## amorphous Si3N4 with 4.3 F and 4.3 NH per nm², surface Si atom (bonded to 4 N, and to O of the adsorbate; 1.6 Å below the adsorbate-free surface's top heavy atom) beside intact adsorbed MeOH, coverage 0.86 per nm²
r2SCAN+rVV10 results
remark: one small patch, and a learned potential made the glass; the surface is metastable, as it has a lower form
shortest bond length Si-N: 1.73 Å
longest bond length Si-N: 1.84 Å
bond length Si-O (to the adsorbate): 2.01 Å

## amorphous SiO2 (4.1 F nm⁻²), etch step (*O)SiF3 + CF3(g) → *OCF3 + SiF3(g) (CF3• breaking the last Si-O back bond, from the O side; once the site has reacted with 1 HF), bonded neighbors of one Si in the initial state: F (1.56 Å), F (1.56 Å), F (1.57 Å), O (1.60 Å), lateral cell area 1.45 nm²
RPBE//r2SCAN+rVV10 results
remark: r2SCAN+rVV10 missed its lab check on barriers; one patch of a glass that a learned potential made; one site of one small amorphous model; semilocal DFT tends to lower or remove radicals' barriers; the surface is metastable, as it has a lower form
activation barrier (from the adsorbed state): 2.22 eV
transition-state energy (relative to the separated reactants): 2.51 eV
reverse barrier (from the adsorbed products): 0.52 eV

## the gas-phase ligand exchange PtH2(MeCp)(CH3) + SiH4 → PtH3(MeCp) + SiH3CH3
ωB97M-V//ωB97X-D3(BJ) results
remark: not checked against measurements; a far lower saddle may exist
activation enthalpy at 298 K (from separated reactants, singlet path): 196.8 kJ/mol

## elementary step RhH(CO)4* + O* ⟶ RhH(CO)3* + CO2* on O-precovered Rh(111) at 10.2 O per nm², supercell area of 1.57 nm²
rev-vdW-DF2 results
remark: this method missed its lab check on clean surfaces' barriers; the barrier may be too high, as the path starts above the reactants' lowest state; the clean surface's cell may differ in width; the clean surface's value is doubtful
energy of the transition state less that on the clean surface, both relative to the gas: 3.35 eV

## lone Fe ad-atom on Pd(111)
transition-state theory on RPBE with PBEsol's prefactor results
remark: the same calculation in r2SCAN+rVV10 missed its lab check on barriers; the slab's magnetism may be an artefact; only a scale, as the barrier is under 3 kT
rate per path of hopping in the easiest direction (250 °C): 1.6e+11 s⁻¹
rate per path of hopping in the easiest direction (400 °C): 3.2e+11 s⁻¹

## monoclinic HfO2, N_O–Sr_Hf pair, charge +2, spin 1/2, on the O site with 3 Hf at a mean 2.08 Å, about C1 symmetry, nucleus: O with 1 N at 1.34 Å, 2 Hf at 2.14 to 2.36 Å and 1 Sr at 2.37 Å, 1.34 Å from the atom with the most spin
DD-PBE0 on HSE06 geometries results
isotropic ¹⁷O hyperfine coupling a: -13.5 MHz
axial ¹⁷O hyperfine coupling b (A∥ = a + 2b): -25.6 MHz
quadrupole coupling eQVzz/h of ¹⁷O: -11.8 MHz
net spin on the atom (in its Voronoi cell): 0.139 electrons

## non-crystalline Ga2O3, O atom (bonded to 3 Ga; 2.65 Å from the defect) at an O vacancy with one H 2.3 Å away (charge -1; as H on metal; the missing O was bonded to 3 Ga; the metals nearest to the vacant site are Ga at 1.0 Å, Ga at 1.7 Å, Ga at 3.0 Å, Ga at 3.5 Å and Ga at 3.6 Å)
LAK on r2SCAN geometries results
remark: such values missed their lab check; a learned potential made the glass; metals trap two of the electrons; includes a lasting rearrangement of the glass
quadrupole coupling C_Q of ¹⁷O: 5.81 MHz

## initially unpassivated copper (100) surface with fluorine adsorbed to an areal density of 15.8 atoms/nm², reaction F(g) → F(surface), 1.01 nm² supercell
RPBE//r2SCAN+rVV10 results
remark: r2SCAN+rVV10 missed its lab check; a rebuilt layer, which a real surface needn't reach
mean reaction energy (from zero up to this coverage): -3.29 eV

## clean Ru(0001), Cl atom (in Cl4W; bonded to W) of reacted WCl6 (split into Cl4W (on Ru) and 2 × Cl (on Ru)), adsorbed at a surface density of 0.99 × 10¹⁴ per cm²
r2SCAN on r2SCAN+rVV10 geometries results
remark: other products may be lower
Bader charge of Cl (ground state): -0.51 e
Bader charge of Cl (with the core hole, counting its charge): 0.02 e
adsorbate's gain of Bader electrons with the core hole (which overstates the charge transfer): 0.89

## near-interfacial H_i defect in an a-Al2O3/a-SiO2 stack, 0.7 Å inside a-SiO2 from interface 1, coordinated by 1 O (q = +1) or 2 Al (q = -1), E_F = E_V of a-Al2O3, H2 molecule reference
HSE06 results
remark: one site in one model; not checked against measurements
formation energy (charge +1): -3.00 eV
formation energy (charge 0): 2.32 eV

## Ti in place of one Al atom 5.7 Å below the Al-terminated NiAl(100) surface
rev-vdW-DF2 results
height of Ti above the clean surface's top atoms: -5.71 Å
displacement of Ti from the lattice site: 0.02 Å
distance from Ti to the nearest Ni: 2.49 Å
distance from Ti to the nearest Al: 2.89 Å
Bader charge of Ti: 1.24 e
largest displacement of a host atom: 0.05 Å

## clean Ag(111), ordered monolayer of the amine C4H11N (R-NH2 → RNH2*, R = butyl), 5.56 × 10¹⁴ molecules/cm², 2 per cell
BEEF-vdW on rev-vdW-DF2 geometries results
remark: not checked against measurements
work function of the uncoated surface: 4.65 eV

## OsAl in Pm-3m, no. 221, Mn dissolved, element-rich limits at μ_i = μ_i(pure element) or where a vacancy formation energy reaches zero, other compounds neglected
optB86b-vdW on r2SCAN geometries results
remark: the same calculation in r2SCAN missed its lab check
equilibrium activation energy of diffusion by Al vacancies, from its most stable site (Os-rich): 6.86 eV
equilibrium activation energy of diffusion by Al vacancies, from its most stable site (Al-rich): 8.82 eV

## amorphous In-Ga-Zn-O (In:Ga:Zn = 2:1:2), O atom (bonded to 2 In and 1 Zn; 3.21 Å from the defect) at an O vacancy (charge 0; the missing O was bonded to 2 In and 1 Ga; nearest metals In at 1.5 Å, In at 2.0 Å, Ga at 2.1 Å, Ga at 3.2 Å and Zn at 3.4 Å)
r2SCAN results
remark: such values missed their lab check; a learned potential made the glass
quadrupole coupling C_Q of ¹⁷O: 3.88 MHz
field-gradient asymmetry η: 0.33

## near-interface V_Si at SiO2/4H-SiC(1-100), 2.8 Å into the 4H-SiC from interface 1, at a site bonded to 4 C, Fermi level at the VBM of 4H-SiC, against Si
r2SCAN results
remark: one site in one model; not checked against measurements
formation energy (charge -1): 8.50 eV
formation energy (charge -2): 10.38 eV
formation energy (charge -3): 12.91 eV
formation energy (charge -4): 16.04 eV

## 4H-SiC(0001), with one OH on each top Si atom, band of the O-H stretch of hydrogen-bonded OH bonded to Si (7 modes per cell) at the reacting site before the step O-H* + Hf(NMe2)4 → O-Hf(NMe2)3* + HNMe2, 1.0 nm² cell
rev-vdW-DF2 results
remark: an idealized termination
mean length of the stretching bonds: 0.983 Å

## reaction SiH2I2* → SiH2I* + I* on Si-terminated PtSi(011) (axes b < a < c) precovered with 15.8 Si per nm², supercell area of 1.58 nm²
r2SCAN+rVV10//rev-vdW-DF2 results
remark: the same calculation in rev-vdW-DF2 missed its lab check on clean surfaces' barriers; the surface itself rearranges; the layer rearranges into a lower form than its reference; the search may have missed a lower arrangement of the layer
reverse activation barrier from the separately adsorbed products: 1.51 eV

## otherwise clean 2×2 reconstruction of the GaAs(111)A face, reaction AsH2C(CH3)3(g) + CH3* → AsHC(CH3)3* + CH4(g) (exchange with a surface group; the molecule's H atom bonds to the surface group's C atom, and the rest of the molecule stays on the surface) at a surface Ga atom, H on an adjacent As, 1.66 nm² surface cell
transition-state theory on ωB97M-V//r2SCAN+rVV10 results
remark: not checked against measurements
log10 of the rate constant of crossing the barrier in s⁻¹ (from the adsorbed state, 400 °C): 2.8
log10 of the rate constant of crossing the barrier in s⁻¹ (from the adsorbed state, 550 °C): 4.5
log10 of the rate constant of crossing the barrier in s⁻¹ (from the adsorbed state, 700 °C): 5.8

## wurtzite Al0.67Sc0.33N(0001) thin-film capacitor with its top and bottom Mo(110) electrodes shorted together, 8 cation planes thick, ordered alloy with zigzag chains of the rarer cation, bcc Mo strained to fit the film, abrupt single-domain model, with W in place of the metal of the electrode's first plane at its top interface
r2SCAN+rVV10 results
remark: not checked against measurements
difference between the polarities in the two interfaces' mean electron barrier (polarized up minus down): 0.07 eV
energy difference between the polarities (polarized up minus down): -0.26 J/m²
voltage on the top electrode that makes both polarities equally stable (to first order): 0.12 V

## indium zinc oxide (amorphous, 5 In per 1 Zn), O atom (bonded to 3 In; 3.42 Å from the defect) at interstitial H (charge -1; as a hydroxyl; nearest metals In at 2.6 Å, In at 3.0 Å, In at 3.0 Å, In at 3.3 Å and In at 3.3 Å)
r2SCAN results
remark: such values missed their lab check; a learned potential made the glass; the structure isn't a minimum in HSE06; it may ionize in a larger cell; metals trap two of the electrons, and in HSE06 such forms are almost never as stable as charge +1; includes a lasting rearrangement of the glass
quadrupole coupling C_Q of ¹⁷O: 5.92 MHz
field-gradient asymmetry η: 0.29

## indium zinc oxide (amorphous, 1 In per 3 Zn), Zn atom (bonded to 4 O; 3.19 Å from the defect) at an O vacancy holding one H (charge -1; as H on metal; the missing O was bonded to 1 In and 3 Zn; nearest metals Zn at 1.9 Å, Zn at 2.1 Å, Zn at 2.1 Å, In at 2.2 Å and Zn at 3.1 Å)
LAK on r2SCAN geometries results
remark: such values missed their lab check; a learned potential made the glass; it may ionize in a larger cell; metals trap two of the electrons, and in HSE06 such forms are almost never as stable as charge +1
quadrupole coupling C_Q of ⁶⁷Zn: -20.3 MHz

## Si2N2O in Cmc2_1, no. 36, vanadium-on-Si substitution, charge 0, spin 1/2, about C1 symmetry, nucleus: Si with 1 O at 1.62 Å and 3 N at 1.70 to 1.73 Å, 3.01 Å from the atom with the most spin
HSE06 results
remark: the isotropic part lacks core polarization
isotropic ²⁹Si hyperfine coupling a: -10.3 MHz
axial ²⁹Si hyperfine coupling b (A∥ = a + 2b): -1.35 MHz

## Nb4N3 in I4/mmm, interstitial Li
RPBE on r2SCAN geometries results
remark: not checked against measurements
solution energy (against bulk Li): 3.31 eV

## the reaction SiFCH3* → SiCH3* + F* on Si/Ti-terminated Ti5Si3(0001)
harmonic transition-state theory on RPBE//rev-vdW-DF2 results
remark: the program warned about an electronic state; the barrier may be too low, as DFT didn't follow the whole path
log10 of the forward rate constant in s⁻¹ (200 °C): 11.6
log10 of the forward rate constant in s⁻¹ (300 °C): 11.8
log10 of the forward rate constant in s⁻¹ (400 °C): 12.0
log10 of the backward rate constant in s⁻¹ (300 °C, per site at unit coverages): 5.4